With SevenNet-0 (machine-learned potential), we obtain for Ta5Mo (P-3m1) an E_f of -0.11 eV per atom.